Calculated properties

r²SCAN gives a (001)-oriented surface of RbInPo (Cmcm) (8.3 Å thick layer) an ionization potential (IP) of 3.63 eV.
HSE predicts that a neutral Ga antisite on the Hf site (site 2 of 2) in Hf4GaAsN2 (P-6m2) (relative to the pure elements, supercell of 32 atoms) (remark: doubtful: it includes the strain energy of another functional's geometry) has an E_form of 3.33 eV.
PBEsol+D3(BJ) predicts that a (11-20)-oriented surface of ordered Na0.5Li0.5BeP (P-3m1) (3.6 Å thick layer) (remark: doubtful: it includes the strain energy of another functional's geometry) has a surface energy σ of 1.08 J m⁻².
HISS gives Pb2OClI (C2/m) a computed widest band gap in the vicinity of the Fermi level of 3.129 eV and a computed HOMO-LUMO energy gap ΔE_HL of 3.129 eV.